First-principles data

crystal	space group	functional	result
YPd2Ga2	P4/nmm	r2SCAN meta-GGA	cell volume per atom 18.3 Å^3/atom
SnN<sub>2</sub>I<sub>2</sub>	C2/m	r2SCAN+rVV10	average QTAIM charge of Sn 0.97 e; average QTAIM charge of N -0.01 e; average QTAIM charge of I -0.47 e
Pu<sub>3</sub>AgRb<sub>4</sub>O<sub>12</sub>	Im-3m	HSE06 hybrid DFT	calculated energy gap 2.13 eV
AcYNa<sub>2</sub>S<sub>4</sub>	P2/m	r2SCAN+rVV10	electron band mass 0.61 m₀
RhCa<sub>2</sub>Ge	Amm2	r2SCAN meta-GGA	⟨V<sub>Bader</sub>⟩(Ca) 15.5 Å³; ⟨V<sub>Bader</sub>⟩(Rh) 34.5 Å³; ⟨V<sub>Bader</sub>⟩(Ge) 31.9 Å³
FeNiY<sub>2</sub>O<sub>6</sub>	P2<sub>1</sub>/c	r2SCAN+U	free-carrier plasma frequency 2.02 eV; RMS Fermi velocity 3.73 ×10⁵ m/s; figure of merit ρ<sub>0λ</sub> 46.0 ×10⁻¹⁶ Ω m²; minimum plasma frequency 1.66 eV; largest principal plasma frequency 2.48 eV; resistivity–mean free path product along the best axis 31.4 ×10⁻¹⁶ Ω m²
Tl<sub>2</sub>RbBr<sub>4</sub>	P2/m	r2SCAN+rVV10	electron effective mass along [10−1] 2.3 m₀; electron effective mass along an axis tilted 2 degrees from [101] 3.9 m₀; electron effective mass along b 4.4 m₀
Ti2Be17	P63/mmc	r2SCAN meta-GGA	cell volume per atom 8.8 Å^3/atom
Li<sub>3</sub>Fe<sub>2</sub>P<sub>2</sub>O<sub>8</sub>F<sub>2</sub>	P-1	r2SCAN+U	heat of formation -2.48 eV atom⁻¹
In<sub>4</sub>CuSr	Cmcm	r2SCAN meta-GGA	⟨V<sub>Bader</sub>⟩(Sr) 19.9 Å³; ⟨V<sub>Bader</sub>⟩(Cu) 17.8 Å³; ⟨V<sub>Bader</sub>⟩(In) 27.0 Å³
YbCaAsBr	R3m	r2SCAN+rVV10	Ca 3d contribution to N(E<sub>F</sub>) in states per eV per Ca atom 0.011; Yb 5d contribution to N(E<sub>F</sub>) in states per eV per Yb atom 0.010; Yb 4f contribution to N(E<sub>F</sub>) in states per eV per Yb atom 1.46; As 4s contribution to N(E<sub>F</sub>) in states per eV per As atom 0.00; As 4p contribution to N(E<sub>F</sub>) in states per eV per As atom 0.009; Br 4p contribution to N(E<sub>F</sub>) in states per eV per Br atom 0.002
Cu<sub>2</sub>PtPdSc<sub>4</sub>	R-3m	r2SCAN meta-GGA	⟨V<sub>Bader</sub>⟩(Sc) 10.9 Å³; ⟨V<sub>Bader</sub>⟩(Pd) 26.2 Å³; ⟨V<sub>Bader</sub>⟩(Pt) 29.1 Å³; ⟨V<sub>Bader</sub>⟩(Cu) 20.0 Å³
AlCaSi	I4<sub>1</sub>md	r2SCAN meta-GGA	nearest-neighbour bond length d(Al–Si) 2.43 Å; nearest-neighbour bond length d(Ca–Al) 3.24 Å
SnGaCuNiLa	P4/nmm	r2SCAN meta-GGA	real part of the relative permittivity at 633 nm -3.0; absorptive part ε<sub>2</sub> of the complex permittivity for 633 nm light 12
FePd5Zn4	P4/mmm	r2SCAN meta-GGA	CIE 1976 lightness 81; CIELAB a* (+ red, − green) 3; colour coordinate b* 8; chroma in the CIE L*a*b* colour space 8
InRuNiSc	Pmmm	r2SCAN meta-GGA	real part of the relative permittivity at 633 nm -1.8; absorptive part ε<sub>2</sub> of the complex permittivity for 633 nm light 19